First-principles data

DD-r2SCAN run on 4H-carborundum, O-Si pair (OC–SiC), most stable geometry for each charge state (remark: not checked against measurements) finished: trace of the relaxation volume tensor for q = +2, EF at the VBM = 15.0 Å3, Ω_rel for q = +2 with EF at the conduction-band minimum = 16.0 Å3, strain derivative of the defect formation energy, dE_f/dε, for biaxial tension in the (001) plane, q = +2, EF at the VBM = -522 meV/%, lowest slope of formation energy vs. tensile strain among defect orientations, uniaxial stress along [100], charge +2, Fermi level at the valence band maximum = -233 meV/%, upper limit over orientations of the formation energy vs. tensile strain slope, uniaxial stress along [100], charge +2, Fermi energy at the valence band edge = -158 meV/%
hybrid DFT (HSE06) run on CuAu-I ordered GaInAs2, Sn-vacancy pair (SnIn–VIn), ordered alloy, lowest-energy configuration for each charge state (remark: the spin is unsure; not checked against measurements) finished: relaxation volume of the defect with charge 0 = -21.5 Å3, formation energy sensitivity to equibiaxial tensile strain in the (001) plane for the defect with charge 0, ∂E_form/∂ε = 153 meV/%, lower limit over orientations of the formation energy vs. tensile strain slope, [100] uniaxial stress in the tetragonal setting, charge 0 = 51 meV/%, upper limit over orientations of the formation energy vs. tensile strain slope, [100] uniaxial stress in the tetragonal setting, charge 0 = 100 meV/%
DD-r2SCAN run on w-aluminium nitride, Ca-Hf pair (CaAl–HfAl), most stable geometry for each charge state (remark: not checked against measurements) finished: trace of the relaxation volume tensor for q = +1, EF at the VBM = 19.6 Å3, Ω_rel for q = +1 with EF at the conduction-band minimum = 26.6 Å3, strain derivative of the defect formation energy, dE_f/dε, for biaxial tension in the (001) plane, q = +1, EF at the VBM = -419 meV/%, lowest slope of formation energy vs. tensile strain among defect orientations, uniaxial stress along [100], charge +1, Fermi level at the valence band maximum = -167 meV/%, upper limit over orientations of the formation energy vs. tensile strain slope, uniaxial stress along [100], charge +1, Fermi energy at the valence band edge = -138 meV/%
hybrid DFT (HSE06) run on rock-salt magnesium monoxide, Sc-Ti pair (ScMg–TiMg), most stable geometry for each charge state (remark: not checked against measurements) finished: trace of the relaxation volume tensor for q = +1, EF at the VBM = 7.2 Å3, Ω_rel for q = +1 with EF at the conduction-band minimum = 17.6 Å3
hybrid DFT (HSE06) run on hafnium zirconate (Pc, monoclinic), Mg-vacancy pair (MgHf–VO), ordered alloy, lowest-energy configuration for each charge state (remark: not checked against measurements) finished: relaxation volume of the defect with charge 0 = 0.3 Å3, formation energy sensitivity to equibiaxial tensile strain in the (001) plane for the defect with charge 0, ∂E_form/∂ε = 56 meV/%, formation energy change per unit tensile strain under [100] uniaxial stress, defect charge 0 = 32 meV/%
hybrid DFT (HSE06) run on cubic diindium trioxide, Hf-O pair (Hf(In)–O(i)), most stable geometry for each charge state (remark: not checked against measurements) finished: trace of the relaxation volume tensor for q = -1, EF at the VBM = 6.6 Å3, Ω_rel for q = -1 with EF at the conduction-band minimum = 0.6 Å3, minimum dE_f/dε over defect orientations for biaxial tensile strain in the (001) plane, q = -1, EF at the VBM = -79 meV/%, (dE_f/dε_∥)_max over orientations, (001) biaxial strain, tension positive, q = -1, EF = E_VBM = -66 meV/%, lowest slope of formation energy vs. tensile strain among defect orientations, uniaxial stress along [110], charge -1, Fermi level at the valence band maximum = -52 meV/%, upper limit over orientations of the formation energy vs. tensile strain slope, uniaxial stress along [110], charge -1, Fermi energy at the valence band edge = 5 meV/%
DFT (r2SCAN) run on c-boron nitride, interstitial Sb atom (Sb(i)), in the lowest-lying minimum on its diffusion path (remark: a rival form or path lies close; not checked against measurements) finished: trace of the relaxation volume tensor for q = -1, EF at the VBM = 29.8 Å3, Ω_rel for q = -1 with EF at the conduction-band minimum = 29.3 Å3
DFT (r2SCAN) run on diamond cubic elemental silicon (Fd-3m, cubic), Zn-Fe pair (Zn(Si)–Fe(i)), most stable geometry for each charge state finished: trace of the relaxation volume tensor for q = -1, EF at the VBM = 3.2 Å3, Ω_rel for q = -1 with EF at the conduction-band minimum = 6.0 Å3, strain derivative of the defect formation energy, dE_f/dε, for biaxial tension in the (001) plane, q = -1, EF at the VBM = -24 meV/%, lowest slope of formation energy vs. tensile strain among defect orientations, uniaxial stress along [110], charge -1, Fermi level at the valence band maximum = -18 meV/%, upper limit over orientations of the formation energy vs. tensile strain slope, uniaxial stress along [110], charge -1, Fermi energy at the valence band edge = -5 meV/%
DFT (r2SCAN) run on cubic tungsten mononitride (Pm-3m, cubic), one He atom captured by the N monovacancy, He coordinated by 5 N (remark: rough, from a coarse k-mesh) finished: V_rel = 1.6 Å3
DD-r2SCAN run on alpha-Al2O3 (R-3c), Cl on O's site next to Y on Al's site, in its lowest form at each charge (remark: not checked against measurements) finished: trace of the relaxation volume tensor for q = +1, EF at the VBM = 22.8 Å3, Ω_rel for q = +1 with EF at the conduction-band minimum = 30.8 Å3, strain derivative of the defect formation energy, dE_f/dε, for biaxial tension in the (001) plane, q = +1, EF at the VBM = -681 meV/%, lowest slope of formation energy vs. tensile strain among defect orientations, uniaxial stress along [100], charge +1, Fermi level at the valence band maximum = -265 meV/%, upper limit over orientations of the formation energy vs. tensile strain slope, uniaxial stress along [100], charge +1, Fermi energy at the valence band edge = -214 meV/%
DFT (r2SCAN) run on zinc-blende CdTe (F-43m), F on Te's site next to a vacancy of Cd, in its lowest form at each charge (remark: not checked against measurements) finished: trace of the relaxation volume tensor for q = +1, EF at the VBM = -7.1 Å3, Ω_rel for q = +1 with EF at the conduction-band minimum = 5.6 Å3, minimum dE_f/dε over defect orientations for biaxial tensile strain in the (001) plane, q = +1, EF at the VBM = -26 meV/%, (dE_f/dε_∥)_max over orientations, (001) biaxial strain, tension positive, q = +1, EF = E_VBM = 87 meV/%, lowest slope of formation energy vs. tensile strain among defect orientations, uniaxial stress along [110], charge +1, Fermi level at the valence band maximum = -17 meV/%, upper limit over orientations of the formation energy vs. tensile strain slope, uniaxial stress along [110], charge +1, Fermi energy at the valence band edge = 82 meV/%
DD-r2SCAN run on wurtzite ZnO (P63mc), Au on Zn's site, in its lowest form at each charge (remark: not checked against measurements) finished: trace of the relaxation volume tensor for q = -1, EF at the VBM = 8.6 Å3, Ω_rel for q = -1 with EF at the conduction-band minimum = 6.1 Å3, strain derivative of the defect formation energy, dE_f/dε, for biaxial tension in the (001) plane, q = -1, EF at the VBM = -101 meV/%, lowest slope of formation energy vs. tensile strain among defect orientations, uniaxial stress along [100], charge -1, Fermi level at the valence band maximum = -38 meV/%, upper limit over orientations of the formation energy vs. tensile strain slope, uniaxial stress along [100], charge -1, Fermi energy at the valence band edge = -22 meV/%